Computed values

1. Pb₂SnTi₃O₉ (space group P4/mmm, tetragonal): PBE0 calculated lowest direct band-gap energy E_dir 3.076 eV
2. CdAl₄P₄Te (space group R3m, rhombohedral): PBE0-1/3 calculated lowest direct band-gap energy E_dir 2.879 eV
3. Ag₃P₁₁ (space group Cm, monoclinic), -4.5% biaxial strain in the (001) plane, other dimensions held: PBE0 calculated lowest direct band-gap energy E_dir 2.481 eV
4. Pb₅S₂SeTe₂ (space group I4mm, tetragonal), +1.6% biaxial strain in the (110) plane: r2SCAN meta-GGA calculated lowest direct band-gap energy E_dir 0.852 eV